Calculated properties

Q: What does r2SCAN+rVV10 give for tetragonal (P42/nmc) HfO2 with Lu on 6.25% of the cation sites and compensating vacancies on 1.56% of the O sites (clamped to the polar phase's (111) plane at 0% biaxial strain, in its own lowest orientation, one quasi-random Hf30Lu2O63 cell) (remark: the tetragonal cell is distorted, and is tetragonal only on average)?
A: The crystal density is 10.521 g/cm3 and the effective frequency of the polar phonons is 194 cm-1.

Q: What does DFT (PBEsol) give for randomly placed I atoms on W sites in W (space group Im-3m) (3.0 per 100 lattice sites)?
A: The crystal density is 19.3 g/cm3 and the volume change relative to the perfect crystal with the same number of lattice sites (uncertainty at least 0.5 percentage points) is 1.0 %.

Task: estimate the DFT (PBEsol) result for random substitution of aluminum by zinc in Al (space group Fm-3m) (12.0 defects per 100 lattice sites).
Answer: crystal density 3.28 g/cm3 and volume change relative to the perfect crystal with the same number of lattice sites (uncertainty at least 0.5 percentage points) -1.2 %

Q: What does DFT (PBEsol) give for a-Ta45Al30N25 (liquid-quenched) (remark: a learned potential made the glass)?
A: The volumetric mass density is 10.8 g/cm3.

Q: What does DFT (PBEsol) give for randomly placed Ga atoms on Si sites in CoSi2 (space group Fm-3m) (2.9 per 100 lattice sites, or 4% of the Si sites)?
A: The crystal density is 5.22 g/cm3 and the volume change relative to the perfect crystal with the same number of lattice sites (uncertainty at least 0.5 percentage points) is 0.6 %.

Q: What does DFT (PBEsol) give for amorphous Mo30Si45C25 (melt-quenched) (remark: some light atoms bonded to each other; a learned potential made the glass)?
A: The volumetric mass density is 5.70 g/cm3.

Q: What does rev-vdW-DF2 give for solid Ta(C5Me5)2H3 (crystalline molecular solid, P21/c symmetry, primitive-cell Z = 8)?
A: The calculated density is 1.660 g/cm3 and the lattice constant along the unique axis is 18.868 angstrom.

Task: estimate the r2SCAN+rVV10 result for polar orthorhombic (Pca21) HfO2 with Y on 12.5% of the cation sites and compensating vacancies on 3.12% of the O sites ((001) film, +2% biaxial strain, one Hf28Y4O62 SQS).
Answer: crystal density 9.456 g/cm3 and effective frequency of the polar phonons 274 cm-1

Task: estimate the DFT (PBEsol) result for a-Ta60N15O25 (liquid-quenched) (remark: a learned potential made the glass).
Answer: volumetric mass density 13.5 g/cm3

Q: What does r2SCAN+rVV10 give for polar orthorhombic (Pca21) Hf0.25Zr0.75O2 with Al on 12.5% of the cation sites and compensating vacancies on 3.12% of the O sites (stress-free, Zr21Hf7Al4O62 SQS supercell, one configuration) (remark: a more distorted form of the stress-free polar phase is lower)?
A: The crystal density is 6.662 g/cm3 and the effective frequency of the polar phonons is 265 cm-1.